Computed values

gas-phase DEA pathway from SiCl(SH) to the fragment anion SH⁻ and its neutral counterpart SiCl
functional: r2SCAN-D4//ωB97X-D3(BJ)
remark: not checked against measurements
E_th (thermochemical, 0 K): 1.40 eV

electron-induced loss of a singly charged fluorine cation from gas-phase AlFI leaving neutral AlI and 2 free electrons
functional: CCSD(T)//ωB97X-D3(BJ)
remark: not checked against measurements
E_th (thermochemical, 0 K): 22.04 eV

gas-phase dissociative ionization e⁻ + Ge(allyl)2 → Ge(allyl)⁺ + allyl + 2 e⁻
functional: B2GP-PLYP-D3(BJ)//ωB97X-D3(BJ)
remark: not checked against measurements
E_th (thermochemical, 0 K): 8.67 eV

gas-phase ion-pair formation e⁻ + nBuOH → CH2CH2OH⁺ (rearranged) + C2H5⁻ + e⁻, parent molecule: 1-butanol
functional: r2SCAN-D4//ωB97X-D3(BJ)
remark: not checked against measurements
E_th (thermochemical, 0 K): 10.23 eV

gas-phase dissociative electron attachment e⁻ + AlMe2 → AlMe + CH3⁻
functional: PBE0-D3(BJ)//ωB97X-D3(BJ)
remark: not checked against measurements
E_th (thermochemical, 0 K): 2.05 eV

gas-phase dissociative ionization e⁻ + PH2(OMe) → PH2 + OCH3⁺ (rearranged) + 2 e⁻
functional: r2SCAN-D4//ωB97X-D3(BJ)
remark: not checked against measurements
E_th (thermochemical, 0 K): 10.49 eV

electron-attachment-induced cleavage of vapor-phase RuI4 into neutral RuI3 and the atomic iodine anion
functional: B2GP-PLYP-D3(BJ)//ωB97X-D3(BJ)
remark: not checked against measurements; the double hybrid and the other functionals disagree
E_th (thermochemical, 0 K): -0.51 eV

gas-phase dissociative electron attachment e⁻ + GaMe(hfac) → Ga(hfac)⁻ + CH3, hfac: hexafluoroacetylacetonato
functional: PBE0-D3(BJ)//ωB97X-D3(BJ)
remark: not checked against measurements
E_th (thermochemical, 0 K): -0.41 eV

electron-induced loss of a singly charged oxygen cation from gas-phase TaO2H leaving neutral Ta(O)H and 2 free electrons
functional: r2SCAN-D4//ωB97X-D3(BJ)
remark: not checked against measurements; a ground state's spin is unsure
E_th (thermochemical, 0 K): 20.99 eV

ionizing electron–SiH2(NH2)2 collision in the gas phase that yields the SiH2(NH2) cation, a neutral NH2 fragment and 2 free electrons
functional: B2GP-PLYP-D3(BJ)//ωB97X-D3(BJ)
remark: not checked against measurements
E_th (thermochemical, 0 K): 11.13 eV

electron-attachment-induced cleavage of vapor-phase TiCl3(NSi2H6) into neutral TiCl2(NSi2H6) and the atomic chlorine anion
functional: B2GP-PLYP-D3(BJ)//ωB97X-D3(BJ)
remark: not checked against measurements
E_th (thermochemical, 0 K): 0.74 eV

gas-phase dissociative electron attachment e⁻ + InCl2(NEtMe) → InCl2 + NEtMe⁻
functional: PBE0-D3(BJ)//ωB97X-D3(BJ)
remark: not checked against measurements
E_th (thermochemical, 0 K): 1.71 eV